Simulation summary

Crystal; Symmetry; System; Theory; Result
rhombohedral NbCu; R3̄m; -; DFT-LDA; "average DOS within approximately ±0.2 eV of the Fermi level 0.825 states/eV per atom; mean Fermi velocity ⟨vF⟩ 5.494 10⁵ m/s"
CoRhS2Br2; -; sheet, on the lattice of CoCrS2Br2; revPBE; average DOS within approximately ±0.2 eV of the Fermi level 0.298 states/eV per atom